Task: estimate the RPBE result for the (111) surface plane of Si (H-passivated thin film, t = 15.8 Å).
Answer: IP 4.76 eV

Task: estimate the DFT-PBEsol result for Zn_Ga in GaSb (site fraction 1/16) (remark: doubtful: it includes the strain energy of another functional's geometry).
Answer: substitution energy 0.52 eV

Task: estimate the DFT-PBE result for Cu_Pd in LiPdGa₂ (Fm3̄m) (site fraction 1/8) (remark: doubtful: the k-mesh, or the interpolation on it, may be too coarse).
Answer: DOS within ~0.4 eV of EF 0.244 states/eV per atom

Task: estimate the DFT-PBE result for Mg₃Zn₃S₅Se (P3m1).
Answer: calculated width of the largest electronic gap close to EF 1.736 eV and calculated E_gap (HOMO-LUMO) 1.736 eV

Task: estimate the PET-OMat-S (machine-learned potential) result for the (100) surface plane of LaSH (P4/nmm) (4.1 Å thick).
Answer: specific surface energy 0.74 J m-2

Q: What does DFT-PBE give for the (001) surface plane of Ta₂C (Fd3̄m) (8.8 Å thick)?
A: The average nearest-neighbour interatomic distance is 2.157 angstrom, the distance between the top and bottom atomic planes of the slab is 6.878 angstrom and the minimum interatomic distance is 2.129 angstrom.

Task: estimate the DFT-PBE result for a neutral Y vacancy in Y2AlSi2 (C2/m) (under +1.5% of biaxial strain in the (001) plane, 35-atom cell).
Answer: DOS within ~0.4 eV of EF 0.490 states/eV per atom

Q: What does DFT-r2SCAN give for the (112̄0) surface plane of ordered Ta₀.₅Nb₀.₅C (R3̄m) (4.7 Å thick)?
A: The work function φ is 4.04 eV.

Q: What does DFT-PBEsol give for As substituting for Te in cinnabar CdTe (P3121) (1 in 12)?
A: The a-axis lattice constant is 4.517 angstrom, the cell parameter along the c axis is 10.07 angstrom, the mean distance between the dopant and its 4 nearest neighbours is 2.592 angstrom and the change in average atomic volume is -1.958 %.

Q: What does rVV10 give for a sheet of 3R-MoSSe (R3m) (2-layer-thick film)?
A: The calculated Eg (direct) is 0.798 eV.

Q: What does DFT-PBEsol give for the (110) surface plane of Heusler FeCo₂In (Fm3̄m) (4.2 Å thick)?
A: The total magnetic moment per atom is 1.36 μB/atom.

Task: estimate the DFT-PBEsol result for neutral V_N (site 2 of 8) in Sn₃Ge₂SiN₈ (Pm) (relative to the pure elements, supercell of 28 atoms).
Answer: ΔEf 1.11 eV

Q: What does PBE+D3(BJ) give for a sheet of SnGeS₂Se₂ (Pm) (4-layer-thick film)?
A: The cleavage energy Ecl is 0.38 J m-2.

Task: estimate the DFT-PBE result for the (110) surface of potarite (PdHg) (P4/mmm) (10.6 Å film).
Answer: work function φ 4.40 eV

Q: What does r²SCAN+SOC give for the (110) surface plane of thorite (ThSiO₄) (5.0 Å thick) (remark: doubtful: it includes the strain energy of another functional's geometry)?
A: The specific surface energy is 1.24 J m-2.

Task: estimate the DFT (LDA) result for CrPCl (P3m1).
Answer: total magnetic moment per atom 0.67 μB/atom